{"compound": "c-In2O3", "system": "C substituting for O paired with Sn substituting for In (CO–SnIn), charge 0, spin 1/2, on the In site with 6 O at a mean 2.18 Å, about C1 symmetry, nucleus: In with 5 O at 2.14 to 2.43 Å and 1 C at 2.18 Å, 2.18 Å from the atom with the most spin", "method": "PBEsol on HSE06 geometries", "indium-115 quadrupole coupling constant eQV_zz/h [MHz]": -236, "Voronoi spin population of the atom [electrons]": 0.000}